{"compound": "ordered Ga₁.₅Al₀.₅O₃", "space_group": "Cm", "system": "+2% uniaxial strain parallel to [001]", "method": "DFT (LDA)", "elastic strain energy [meV atom⁻¹]": 2.889, "σ_uniaxial (tensile > 0) [GPa]": 4.634}
{"compound": "CoNiAl", "space_group": "I4mm", "system": "ε = +3% along [110], all other strain components zero", "method": "SevenNet-l3i5 (machine-learned potential)", "remark": "doubtful: it relaxed to a cell whose proportions differ from the given one's by over 8%", "elastic strain energy [meV atom⁻¹]": 8.121, "σ_uniaxial (tensile > 0) [GPa]": 7.227}
{"compound": "CdZn3S4", "space_group": "P3m1", "system": "+1.5% biaxial strain in the (10-10) plane, other dimensions held", "method": "PET-MAD-S 1.6+D3(BJ) (machine-learned potential)", "elastic strain energy [meV atom⁻¹]": 4.799, "average in-plane stress (tensile positive) [GPa]": 2.406}
{"compound": "chalcopyrite magnesium silicon nitride", "system": "+0.8% uniaxial strain parallel to [001]", "method": "DFT-PBEsol", "elastic strain energy [meV atom⁻¹]": 0.168, "σ_uniaxial (tensile > 0) [GPa]": 0.633}